{"formula": "BaSi", "sg": "Cmcm, No. 63", "xc": "r²SCAN", "bulk modulus [GPa]": 35}